Computed values

* Ta2SbO7F [Cmmm]: DFT-HSE06 mass per unit volume 7.774 g/cm^3, mean nearest-neighbour distance 1.958 Å, lattice parameter a 6.431 Å, b-axis length 10.70 Å, lattice parameter c 3.816 Å, average nearest-neighbor distance around Ta (CN = 7) 2.027 Å